Simulation summary

Calculations on an O atom (bonded to 1 In and 2 Ga; 3.79 Å from the defect) at interstitial H (charge +1; as a hydroxyl; nearest metals Ga at 2.4 Å, Ga at 2.6 Å, Zn at 2.6 Å, Zn at 2.9 Å and Ga at 3.0 Å) in amorphous InGaZnO4 of low density (5.53 g/cm³) with r²SCAN (remark: such values missed their lab check; a learned potential made the glass) yield a ¹⁷O quadrupolar coupling constant C_Q of 5.19 MHz and a η (EFG) of 0.57.